DFT results

When intermetallic TiNb2Ru in F-43m, cubic (at 9 GPa) is calculated with PBEsol (remark: without LO-TO splitting), the highest phonon wavenumber at q = 0 (without LO–TO splitting) is 284 cm⁻¹.
When BaGe2O3 in Imma is calculated with SevenNet-l3i5 (machine-learned potential) (remark: without LO-TO splitting), the highest phonon wavenumber at q = 0 (without LO–TO splitting) is 708 cm⁻¹.
We ran PBEsol on intermetallic MgHfAg2 in Fm-3m, cubic (remark: without LO-TO splitting) and found that its highest phonon wavenumber at q = 0 (without LO–TO splitting) is 242 cm⁻¹.
When intermetallic AgNiZn2 in P4/mmm, tetragonal is calculated with HSE06 (remark: without LO-TO splitting), the highest phonon wavenumber at q = 0 (without LO–TO splitting) is 211 cm⁻¹.